Computed values

crystal  space group  system  functional  remark  result
Cs$_{2}$TaPAs  Immm  -  GGA-PBE  -  formation energy -0.01 eV atom⁻¹
SnZnSSe  -  two-dimensional structure, in-plane uniaxial ε = +1%, ⊥ shortest lattice translation  PW91  doubtful  ionization potential (IP) 5.01 eV
GaAl$_{3}$N$_{4}$  Pmc2$_{1}$  Pmc21 ordered phase, 42% dissimilar pairs  MACE-MPA-0 (machine-learned potential)  -  volume per atom 10.9 A^3/atom
Sc$_{4}$In$_{3}$N$_{7}$  C2/m  -  PET-OMat-S (machine-learned potential)  -  G$_{VRH}$ 109.8 GPa; isotropic Young's modulus in the Voigt–Reuss–Hill (VRH) scheme 273.6 GPa; polycrystalline Poisson's ratio ν (Hill average) 0.245; longitudinal wave speed c$_{L}$ in a polycrystal 7.327 km/s; transverse acoustic velocity v$_{T}$ in polycrystalline form 4.257 km/s; Debye temperature from elastic constants 611.2 K